Calculated properties

Σ11 (113)[1-10] symmetric tilt grain boundary in fcc Cu, pulled along its normal at 0 K with the lateral lattice held, 22-site bicrystal 2.5 Å across at its narrowest with boundaries 12 Å apart, 450 eV cutoff, strain counted from the clean bicrystal's length, tension positive
functional: DFT-r2SCAN
remark: not fully relaxed
normal stress (at 21.75% strain): 15.6 GPa
normal stress (at 22.5% strain): 15.2 GPa
normal stress (at 24% strain): 15.3 GPa

Bi substituting for Al at the Σ7 (321)[-111] symmetric tilt grain boundary in fcc Al, one Bi atom per 0.30 nm² of boundary, pulled along its normal at 0 K with the lateral lattice held, 52-site bicrystal 4.9 Å across at its narrowest with boundaries 14 Å apart, strain counted from the clean bicrystal's length, tension positive
functional: RPBE
normal stress (at 0% strain): -2.3 GPa
normal stress (at 3% strain): 0.3 GPa
normal stress (at 6% strain): 2.0 GPa
normal stress (at 9% strain): 3.6 GPa

C at an interstitial site in the Σ9(114)[1-10] symmetric tilt grain boundary of bcc Mo, one C atom per 0.21 nm² of boundary, pulled along its normal at 0 K with the lateral lattice held, 36-site bicrystal 4.5 Å across at its narrowest with boundaries 14 Å apart, strain counted from the clean bicrystal's length, tension positive
functional: DFT-r2SCAN
remark: not fully relaxed
normal stress (at 19.5% strain): 25.3 GPa
normal stress (at 21% strain): 24.9 GPa

C at an interstitial site in the Σ9(114)[1-10] symmetric tilt grain boundary of bcc W, one C atom per 0.21 nm² of boundary, pulled along its normal at 0 K with the lateral lattice held, 34-site bicrystal 4.5 Å across at its narrowest with boundaries 13 Å apart, strain counted from the clean bicrystal's length, tension positive
functional: DFT-PBEsol
normal stress (at 0% strain): -3.4 GPa
normal stress (at 3% strain): 10.5 GPa
normal stress (at 6% strain): 21.8 GPa
normal stress (at 9% strain): 30.6 GPa
normal stress (at 12% strain): 36.9 GPa
normal stress (at 15% strain): 41.3 GPa